{"formula": "CuAlSeS", "sg": "Cm, monoclinic", "xc": "HSE06", "excess enthalpy over a mechanical mixture of P3m1 CuAlSe2 and P3m1 CuAlS2 [meV atom⁻¹]": 16.11}